Computed values

Calculations on the (0 1 0) facet of triclinic KSbSe2 (P-1) with r²SCAN+rVV10 yield a surface energy σ of 0.21 J/m^2.

Calculations on the (10-14) facet of rhombohedral Nb6Zn7 (R-3m) with DFT-r2SCAN yield a surface energy σ of 2.26 J/m^2.